Computed values

compound	space group	system	method	remark	result
trigonal ZrTaNb	P3m1	-2.4% (0001) biaxial strain	DFT-PBEsol	-	density of states within about 0.2 eV of the Fermi energy 1.277 states/eV per atom; mean carrier speed at the Fermi energy 3.138 10⁵ m/s; energy relative to the unstrained structure 14.93 meV atom⁻¹; mean in-plane stress (negative in compression) -5.181 GPa
C15 NbCo2	Fd-3m	uniaxial strain ∥ [001]: +3%	LAK	-	density of states within about 0.2 eV of the Fermi energy 1.441 states/eV per atom
RhPtCuAl3	Pmm2	on the lattice of NiPtCuAl3	DFT-r2SCAN	-	density of states within about 0.2 eV of the Fermi energy 0.474 states/eV per atom
tetragonal LaPb	I41/amd	-	DFT-PBEsol	-	density of states within about 0.2 eV of the Fermi energy 0.718 states/eV per atom; mean carrier speed at the Fermi energy 5.194 10⁵ m/s
hexagonal Y6CoBiSb	P-6	+2% (10-10) biaxial strain	OFR2	doubtful: the average over energy may be far from the value at the Fermi level itself, and can even change the other way	density of states within about 0.2 eV of the Fermi energy 1.283 states/eV per atom
NbCu3	Fm-3m	-	DFT (LDA)	-	density of states within about 0.2 eV of the Fermi energy 0.371 states/eV per atom; mean carrier speed at the Fermi energy 4.044 10⁵ m/s
tetragonal Sc2FeAlC	P4/mmm	at 3 gigapascals	DFT (LDA)	-	density of states within about 0.2 eV of the Fermi energy 0.538 states/eV per atom
hexagonal ZrAgZn	P-62m	shear strain of +3.6% between the [0001] and [1-100] directions	DFT-r2SCAN	-	density of states within about 0.2 eV of the Fermi energy 0.751 states/eV per atom; energy relative to the unstrained structure 3.398 meV atom⁻¹; τ 1.672 GPa